Computed values

Compound, System, Theory, Remark, Result
low-density a-InGaZnO4 model with ρ = 5.53 g·cm⁻³, H that isn't a hydroxyl's at interstitial H (charge 0; with a neutral H atom or a hole on O), LAK on r2SCAN geometries, a learned potential made the glass; such forms are almost never the stable ones; most sites ionize in HSE06, isotropic ¹H hyperfine coupling (mean over 10 sites) 765 MHz; isotropic ¹H hyperfine coupling (lowest of 10 sites) 547 MHz; isotropic ¹H hyperfine coupling (highest of 10 sites) 1004 MHz; scatter (1σ) of the isotropic ¹H hyperfine coupling (over 10 sites) 165 MHz; isotropic ¹H hyperfine coupling (mean over the 3 sites where it's bonded to 1 In and 1 Zn) 885 MHz; isotropic ¹H hyperfine coupling (mean over the 6 sites where it's bonded to 2 Zn) 670 MHz
amorphous Ga2O3, "H atom (neighbours Ga at 1.55 Å (which has 4 O); nearest O at 2.61 and 2.65 Å) at an O vacancy holding one H (charge 0; as H on metal; the missing O was bonded to 3 Ga; nearest metals Ga at 1.7 Å, Ga at 1.9 Å, Ga at 2.5 Å, Ga at 3.3 Å and Ga at 3.3 Å)", LAK on r2SCAN geometries, not checked against measurements; a learned potential made the glass; this form is never the stable one in HSE06, isotropic ¹H hyperfine coupling 115 MHz; principal ¹H hyperfine value (smallest in size) 109 MHz; principal ¹H hyperfine value (middle in size) 111 MHz; principal ¹H hyperfine value (largest in size) 126 MHz
amorphous GaZnO_x (Ga/Zn = 1/5), "H atom (neighbours Zn at 1.68 Å (which has 3 O), Zn at 1.83 Å (4 O); nearest O at 2.45 and 2.61 Å) at interstitial H (charge 0; as H on metal; nearest metals Zn at 1.7 Å, Zn at 1.8 Å, Zn at 3.0 Å, Zn at 3.1 Å and Zn at 3.3 Å)", r2SCAN, a learned potential made the glass; this form is never the stable one in HSE06, isotropic ¹H hyperfine coupling 484 MHz; principal ¹H hyperfine value (smallest in size) 483 MHz; principal ¹H hyperfine value (middle in size) 484 MHz; principal ¹H hyperfine value (largest in size) 486 MHz
amorphous GaZnO_x (Ga/Zn = 5/1), "H atom (neighbours Zn at 1.64 Å (which has 3 O); nearest O at 2.26 and 2.38 Å; H at 2.12 Å) with the most spin in its sphere at an O vacancy holding two H (charge +1; as two H on metals; the missing O was bonded to 2 Ga and 2 Zn; nearest metals Ga at 2.0 Å, Zn at 2.0 Å, Zn at 2.3 Å, Ga at 2.4 Å and Ga at 3.3 Å)", r2SCAN, a learned potential made the glass; this form is never the stable one in HSE06, isotropic ¹H hyperfine coupling 809 MHz; principal ¹H hyperfine value (smallest in size) 807 MHz; principal ¹H hyperfine value (middle in size) 810 MHz; principal ¹H hyperfine value (largest in size) 812 MHz
"In-Ga-Zn oxide (amorphous, 1:1:2 metal atomic ratio)", "H atom (neighbours Zn at 1.67 Å (which has 3 O), Zn at 1.68 Å (4 O); nearest O at 2.91 and 2.95 Å) at an O vacancy holding one H (charge 0; as H on metal; the missing O was bonded to 1 In and 2 Zn; nearest metals Zn at 1.8 Å, Zn at 2.2 Å, Zn at 2.8 Å, In at 3.0 Å and Zn at 3.3 Å)", LAK on r2SCAN geometries, not checked against measurements; a learned potential made the glass; it may ionize in a larger cell; this form is never the stable one in HSE06, isotropic ¹H hyperfine coupling 32.8 MHz; principal ¹H hyperfine value (smallest in size) 30.7 MHz; principal ¹H hyperfine value (middle in size) 31.0 MHz; principal ¹H hyperfine value (largest in size) 36.8 MHz